DFT results

compound, space group, theory, result
K₃TlF₄, I4/mmm, r2SCAN shifted to the HSE06 gap + SOC, onset of direct absorption at 1 per μm 4.64 eV; calculated onset above band gap 0.01 eV; onset of direct absorption at 10 per μm 4.79 eV; direct absorption at 589 nm 0.00 per μm; efficiency of an ideal solar cell 0.5 μm thick by direct absorption 0.0 %
Rb₅K₃H₈, R-3m, HSE06, calculated least direct gap 3.98 eV; calculated band gap with spin-orbit coupling 3.97 eV
In₂Al₄O₉, P-3c1, r²SCAN, shear modulus 109 GPa; Young's modulus 282 GPa; Poisson ratio 0.29; density 5.42 g/cm³; hydrostatic bulk modulus 223 GPa; universal anisotropy index 0.37
CaAgScTe₃, C2/m, r2SCAN+rVV10, distance to the next valence band 0.27 eV
Co₃Ni, Pmm2, r²SCAN, interband ε2 (3 eV) 15; interband ε2 (5 eV) 4.2
BaY2F8, I-42m, r2SCAN shifted to the HSE06 gap, onset of direct absorption at 1 per μm 9.31 eV; calculated onset above band gap 0.14 eV; onset of direct absorption at 10 per μm 10.19 eV; direct absorption at 589 nm 0.00 per μm; efficiency of an ideal solar cell 0.5 μm thick by direct absorption 0.0 %
Li₂PaF₆, P-31m, r²SCAN, electron mass (along c) 28 m_e
YNpAs₂, P4/mmm, r²SCAN, states at the Fermi level per eV per atom of its element (Y 4d) 0.075; states at the Fermi level per eV per atom of its element (Np 6d) 0.13; states at the Fermi level per eV per atom of its element (Np 5f) 0.31; states at the Fermi level per eV per atom of its element (As 4s) 0.001; states at the Fermi level per eV per atom of its element (As 4p) 0.076
Zn₂FeTa₂O₈, C2/c, r2SCAN+U, electron mass (at 27° from [101]) 2.3 m_e; electron mass (at 33° from [10−1]) 4.8 m_e; electron mass (along b) 17 m_e
C₁₈H₁₂MnNO₇, P-1, r2SCAN+rVV10, "electrons per atom (filled shells, C 2p) 2.6; band centre from the valence band top (filled shells, C 2p) -5.37 eV; electrons per atom (filled shells, O 2p) 4.4; band centre from the valence band top (filled shells, O 2p) -5.68 eV"
YScCuAl, F-43m, r²SCAN, interband ε2 (3 eV) 11; interband ε2 (5 eV) 6.4
MnMo₂Se₄S₂, Cc, r2SCAN+rVV10, net moment 0.00 μB/atom